Formula, System, Theory, Remark, Mo 3d5/2 XPS peak position on a Fermi-referenced binding-energy scale calibrated with one measured line [eV], Mo 3d5/2 chemical shift referenced to the substrate's own Mo 3d5/2 line [eV]
adsorbate-free Mo(110), "surface Mo atom (bonded to 10 Mo, and to O of the adsorbate; 0.1 Å above the adsorbate-free surface's top heavy atom) beside intact adsorbed RuCpEt(CO)2, adsorbed at an areal density of 0.89/nm²", RPBE ΔSCF on r2SCAN+rVV10 geometries, "its lab check passed, but had no case like this", 227.86, -0.03